With r2SCAN, we obtain for the (001) surface of Zr3GeO8 (I-42m) (ending in 2 O over 2 Zr, from the bulk band edges) a conduction band minimum below the vacuum level of 3.4 eV.

Calculations on Ca4As2S(1 0 0) (I-42d) (terminated by a half-occupied layer of S, with 2 Ca beneath, from the bulk band edges) with HSE06 yield a conduction band minimum below the vacuum level of 1.6 eV.

Calculations on alpha-Cu3(AsO4)2(0 1 0) (P21/c) (terminated by 2 O, with Cu beneath, from the bulk band edges) with HSE06 yield a conduction band minimum below the vacuum level of 4.4 eV.

With r2SCAN, we obtain for La4O4Se3(0 1 0) (Amm2) (terminated by 2 Se (out of La4O4Se3), with La4O4Se2 (out of La4O4Se3) and La4O4Se3 beneath, from the bulk band edges) a conduction band minimum below the vacuum level of 3.7 eV.

Calculations on C10H15CaNO9P2(0 1 0) (P-1) (H-terminated, with O, 3 H, H2O2, H, C2H and CaC4HO4 beneath, from the bulk band edges) with r2SCAN+rVV10 yield a conduction band minimum below the vacuum level of 3.2 eV.

Calculations on Y3MoO7(1 1 0) (C2221) (terminated by a half-occupied layer of O, with 2 O, 2 Y, 2 Y, 2 O, 2 O and 3 O beneath, from the bulk band edges) with r2SCAN+U yield a conduction band minimum below the vacuum level of 4.2 eV.

Calculations on wolframite-type MgWO4(0 1 0) (terminated by 2 O, with Mg beneath, from the bulk band edges) with r2SCAN yield a conduction band minimum below the vacuum level of 3.5 eV.

With r2SCAN+U, we obtain for LaMnTeO6(0 1 1) (C2/c) (terminated by 2 O, with 2 O and MnTe beneath, from the bulk band edges) a conduction band minimum below the vacuum level of 4.5 eV.

Calculations on WN2(1 0 0) (Fd-3m) (terminated by a half-occupied layer of N, with W beneath, from the bulk band edges) with r2SCAN yield a conduction band minimum below the vacuum level of 5.2 eV.

With r2SCAN, we obtain for FeGa3(1 1 1) (P42/mnm) (Ga-terminated, with 2 Ga beneath, from the bulk band edges) a conduction band minimum below the vacuum level of 4.2 eV.

With HSE06, we obtain for Rb4CuSi2O7(1 0 -1) (P-1) (Rb-terminated, with Rb and 2 O beneath, from the bulk band edges) a conduction band minimum below the vacuum level of 0.5 eV.

With HSE06, we obtain for Mg3ZnSe4(1 0 0) (P-43m) (terminated by a half-occupied layer of Mg, with 2 Se beneath, from the bulk band edges) a conduction band minimum below the vacuum level of 3.1 eV.

With r2SCAN+U, we obtain for the (01-15) surface of SrNi4O8 (R-3m) (ending in O over O and SrNi2, from the bulk band edges) a conduction band minimum below the vacuum level of 4.1 eV.

With HSE06, we obtain for C14H13AgBF4N5(0 1 0) (P-1) (terminated by H (out of HF), with F, F (out of HF) and H beneath, from the bulk band edges) a conduction band minimum below the vacuum level of 3.2 eV.

Calculations on Na3GeTe3(1 0 0) (P21/c) (Na-terminated, with Te beneath, from the bulk band edges) with HSE06 yield a conduction band minimum below the vacuum level of 2.6 eV.

With HSE06, we obtain for ZnInGaTeSe3(0 0 1) (P1) (terminated by a half-occupied layer of Ga, with 2 Se beneath, from the bulk band edges) a conduction band minimum below the vacuum level of 4.5 eV.

With HSE06, we obtain for Ba4Si2Te5Se3(1 0 0) (P1) (terminated by a half-occupied layer of Se, with Ba2SiTe2 and TeSe beneath, from the bulk band edges) a conduction band minimum below the vacuum level of 3.3 eV.

Calculations on MgRhF6(0001) (R-3) (Mg-terminated, with 3 F beneath, from the bulk band edges) with r2SCAN yield a conduction band minimum below the vacuum level of 8.4 eV.

Calculations on the (010) surface of BaFe3(PO4)3 (Imma) (ending in half a plane of O over half a plane of BaPO2, half a plane of O and FeO2, from the bulk band edges) with r2SCAN+U yield a conduction band minimum below the vacuum level of 5.1 eV.

Calculations on the (10-11) surface of BaMg2FeH8 (P-3m1) (ending in half a plane of Ba over 2 H, from the bulk band edges) with r2SCAN yield a conduction band minimum below the vacuum level of 0.9 eV.

With HSE06, we obtain for the (001) surface of Rb2Gd4Cu4S9 (C2/m) (ending in S over Gd, from the bulk band edges) a conduction band minimum below the vacuum level of 3.0 eV.

With HSE06, we obtain for MgFe2O4(1 3 0) (Cmcm) (O-terminated, with Mg beneath, from the bulk band edges) a conduction band minimum below the vacuum level of 3.4 eV.

Calculations on the (10-11) surface of Ce3BeCrS7 (P63) (ending in S over half a plane of S and Cr, from the bulk band edges) with r2SCAN yield a conduction band minimum below the vacuum level of 5.0 eV.

With r2SCAN, we obtain for ScAl3N4(1 1 -1) (Cm) (Al2N2-terminated, with ScAlN2 beneath, from the bulk band edges) a conduction band minimum below the vacuum level of 2.2 eV.